Calculations on La1 O3 in Pmmn, #59 with HSE06 yield a computed band-gap energy of 0.53 eV. With HSE06, we obtain for Au3 P6 Si3 Sn2 in I-43m, #217 a computed band-gap energy of 0.29 eV.